First-principles data

CdZnTe₂ [P4̄m2], (110)-plane biaxial strain: +2.4% by DFT (PBE) -> calculated smallest direct gap 0.747 eV
TaSbO₅ [Pm], uniaxially strained by +2.4% along [010] by DFT (PBE) -> longest distance from Sb to its first shell of neighbours 2.138 Å, mean transverse strain -0.101 %
TiSi [Cmmm] by r2SCAN meta-GGA (remark: without LO-TO splitting) -> highest zone-center phonon frequency 368 cm⁻¹
IrRhCo₂ [R3̄m], shear strain of +1.5% between the [0001] and [11̄00] directions by SevenNet-0 (machine-learned potential) -> energy relative to the unstrained cell 0.471 meV/atom, shear stress 0.807 GPa
W [P63/mmc] by DFT (PBE) -> density of states within about 0.2 eV of the Fermi level 0.986 states/eV per atom
HgZn3S2Se2 [P3m1] by PBE+D4 -> lowest optical phonon at the zone centre (negative if imaginary) 26.51 cm⁻¹
WPdSi [Cm] by PET-OMAD-S (machine-learned potential) (remark: without LO-TO splitting) -> highest zone-center phonon frequency 416 cm⁻¹
manganese(II) oxide [Pmc2₁] by BLYP+U -> largest spin moment on one atom 4.500 μB [experiment: MnO (rock-salt, Fm-3m): ordered moment 4.7 μB (for Mn)]
Li2TaNbO6 [R3], +2.25% biaxial strain in the (0001) plane by DFT (PBE) (remark: doubtful) -> mean electron effective mass 1.42 electron masses
SnSiO₄ [C2], +1.6% strain along the [010] axis, no transverse cell relaxation by DFT-LDA -> mean electron effective mass 0.75 electron masses
Mn₂Sb₂Te₅ [P3̄m1], magnetic moments reversed on every other (101̄1) plane by DFT-LDA -> calculated smallest direct gap 0.321 eV
Ga₂AlN₃ [P3̄m1], at 8 GPa by DFT (PBE) -> mean electron effective mass 0.28 electron masses